m-ZrO2 (space group P21/c) with substitutional V at 6.25% of cation sites and N at 3.12% of anion sites, no applied stress, one SQS realization with cell contents Zr30V2O62N2
functional: r2SCAN+rVV10
mean Z* of V: 4.51 e
mean Z* of Zr: 5.35 e
mean Z* of O: -2.66 e
mean Z* of N: -2.14 e